First-principles data

Calculations on Pd6AlBi (space group Amm2) with LDA yield a density of electronic states g(E) within roughly 0.4 eV on either side of the Fermi level of 0.462 states/eV per atom.

Calculations on Sn8AuNi7 (space group P-3m1) with SG4 yield a density of electronic states g(E) within roughly 0.4 eV on either side of the Fermi level of 0.474 states/eV per atom.

With mTASK, we obtain for C6H12AgN2O8 (space group P-1) (at 4 GPa) (remark: doubtful: the average over energy may be far from the value at the Fermi level itself, and can even change the other way) a density of electronic states g(E) within roughly 0.4 eV on either side of the Fermi level of 0.097 states/eV per atom.

With r2SCAN, we obtain for GaAl2N2As (space group P3m1) a density of electronic states g(E) within roughly 0.4 eV on either side of the Fermi level of 0.113 states/eV per atom.

Calculations on copper cadmium tin selenide (space group Pmm2) with PBEsol yield a density of electronic states g(E) within roughly 0.4 eV on either side of the Fermi level of 0.183 states/eV per atom and a ΔE relative to the I-42m configuration of 27.32 meV atom⁻¹.

With r2SCAN, we obtain for Mo8V3Ti (space group P-4m2) a density of electronic states g(E) within roughly 0.4 eV on either side of the Fermi level of 0.931 states/eV per atom, an electron spin polarization in an energy window around E_F of 31.24 % and a maximum atom-resolved spin moment of 1.261 μ_B.

With HSE06, we obtain for SnTaHf2S8 (space group P3m1) a density of electronic states g(E) within roughly 0.4 eV on either side of the Fermi level of 0.166 states/eV per atom.

Calculations on Hg3Sn3Se4Te2 (space group C2/m) with r2SCAN yield a density of electronic states g(E) within roughly 0.4 eV on either side of the Fermi level of 0.269 states/eV per atom.

Calculations on Cu2C3S3 (space group P-1) (at 9 GPa) with PBEsol yield a density of electronic states g(E) within roughly 0.4 eV on either side of the Fermi level of 0.287 states/eV per atom.

Calculations on WTa4Te10 (space group R3m) with r2SCAN yield a density of electronic states g(E) within roughly 0.4 eV on either side of the Fermi level of 0.552 states/eV per atom.

Calculations on Al8Cu3CoRu4 (space group Amm2) with PBEsol yield a density of electronic states g(E) within roughly 0.4 eV on either side of the Fermi level of 0.420 states/eV per atom.

With LDA, we obtain for Sn2AgCuPd4 (space group P4/nmm) a density of electronic states g(E) within roughly 0.4 eV on either side of the Fermi level of 0.411 states/eV per atom.

With r2SCAN, we obtain for Al4In2N3As3 (space group Cm) a density of electronic states g(E) within roughly 0.4 eV on either side of the Fermi level of 0.056 states/eV per atom.

Calculations on BiIn2Se (space group Fd-3m) with r2SCAN yield a density of electronic states g(E) within roughly 0.4 eV on either side of the Fermi level of 0.442 states/eV per atom, a G_H of 12.77 GPa, a Young's modulus (Voigt–Reuss–Hill average) of 35.38 GPa, a max. Γ phonon freq. (computed cell) of 123.5 cm-1, a ΔE relative to the C2/m configuration of 46.94 meV atom⁻¹ and a Hill-averaged Poisson ratio of 0.385.

Calculations on Ag2RbCsBr6 (space group I-4m2) with TM yield a density of electronic states g(E) within roughly 0.4 eV on either side of the Fermi level of 0.254 states/eV per atom.

Calculations on LuY7C3N (space group R3m) with PBEsol yield a density of electronic states g(E) within roughly 0.4 eV on either side of the Fermi level of 0.794 states/eV per atom.

With PBEsol, we obtain for Hg2ZnAu2Y2 (space group P-1) (P-1 site ordering, fraction of unlike pairs = 25%) (remark: doubtful: a label or description may not fit the structure that was computed) a density of electronic states g(E) within roughly 0.4 eV on either side of the Fermi level of 0.507 states/eV per atom and a ΔE relative to the Cm configuration of 14.03 meV atom⁻¹.

With r2SCAN, we obtain for Ir3CoLa2B4C2 (space group C222) a density of electronic states g(E) within roughly 0.4 eV on either side of the Fermi level of 0.534 states/eV per atom.

With r2SCAN, we obtain for CuK7O4 (space group Imm2) (at the lattice parameters of K7NaO4) a density of electronic states g(E) within roughly 0.4 eV on either side of the Fermi level of 0.393 states/eV per atom.

With r2SCAN, we obtain for Mn5Si3 (space group P63/mcm) (remark: doubtful: the average over energy may be far from the value at the Fermi level itself, and can even change the other way) a density of electronic states g(E) within roughly 0.4 eV on either side of the Fermi level of 0.937 states/eV per atom.

With PBEsol, we obtain for In3Pu (space group P4/mmm) (+2.4% (001) biaxial strain) (remark: not the ground state) a density of electronic states g(E) within roughly 0.4 eV on either side of the Fermi level of 2.050 states/eV per atom, a maximum atom-resolved spin moment of 5.154 μ_B, a total energy per atom referenced to zero strain of 7.823 meV atom⁻¹ and a mean in-plane normal stress in the tension-positive convention of 2.169 GPa.

Calculations on Cr3Ti2Hf2N7 (space group R3m) (at 3 GPa) with r2SCAN (remark: doubtful) yield a density of electronic states g(E) within roughly 0.4 eV on either side of the Fermi level of 0.270 states/eV per atom, an electron spin polarization in an energy window around E_F of -34.89 % and a maximum atom-resolved spin moment of 2.441 μ_B.

Calculations on VTiO4 (space group I41md) (+1% uniaxial deformation along [100]) with AM05 yield a density of electronic states g(E) within roughly 0.4 eV on either side of the Fermi level of 0.334 states/eV per atom, an electron spin polarization in an energy window around E_F of 81.02 % and a maximum atom-resolved spin moment of 0.980 μ_B.

With MS2, we obtain for MoVP2 (space group P63/mmc) a density of electronic states g(E) within roughly 0.4 eV on either side of the Fermi level of 0.505 states/eV per atom.

Calculations on Ni4Pt3RuGe4 (space group P3m1) with PBEsol yield a density of electronic states g(E) within roughly 0.4 eV on either side of the Fermi level of 0.614 states/eV per atom.

With LDA, we obtain for SnGa2La5 (space group I4/mcm) a density of electronic states g(E) within roughly 0.4 eV on either side of the Fermi level of 1.188 states/eV per atom.

With PBEsol, we obtain for Al2Zn2Ti2Hf (space group C2/m) (+0.75% (001) biaxial strain) a density of electronic states g(E) within roughly 0.4 eV on either side of the Fermi level of 0.753 states/eV per atom, a total energy per atom referenced to zero strain of 1.244 meV atom⁻¹ and a mean in-plane normal stress in the tension-positive convention of 1.590 GPa.

With r2SCAN, we obtain for SnCu2SeTe2 (space group Cmc21) a density of electronic states g(E) within roughly 0.4 eV on either side of the Fermi level of 0.249 states/eV per atom.

Calculations on Ga2InZn3Co8Ti2 (space group I4/mmm) (at the lattice parameters of Ti2Rh8Zn3InGa2) with r2SCAN yield a density of electronic states g(E) within roughly 0.4 eV on either side of the Fermi level of 0.578 states/eV per atom.

With PBEsol, we obtain for AlZnCo2Rh2Ti2 (space group P-4m2) (P-4m2 site ordering, fraction of unlike pairs = 67%) a density of electronic states g(E) within roughly 0.4 eV on either side of the Fermi level of 0.657 states/eV per atom and an energy per atom referenced to the P-4m2-ordered phase with 100% unlike pairs of 51.79 meV atom⁻¹.

With HSE06, we obtain for Ni3PdTi2HfP4 (space group Pm) (-1% (001) biaxial strain) a density of electronic states g(E) within roughly 0.4 eV on either side of the Fermi level of 0.168 states/eV per atom, a total energy per atom referenced to zero strain of 2.775 meV atom⁻¹ and a mean in-plane normal stress in the tension-positive convention of -3.178 GPa.

With r2SCAN, we obtain for In2Sc2La3N7 (space group I4/mmm) (at the lattice parameters of Y3Sc2In2N7) a density of electronic states g(E) within roughly 0.4 eV on either side of the Fermi level of 0.055 states/eV per atom.